According to r2SCAN+D4, AlF4Hg [P-1, triclinic] has a density of 5.84 g/cm³ and an energy above competing phases of 39 meV/atom.

At the r2SCAN+rVV10 level, Cl14In4Li4Mg3 [Cmmm, orthorhombic] shows a density of 3.03 g/cm³, an energy above competing phases of 40 meV/atom and a cohesive energy of 3.40 eV/atom.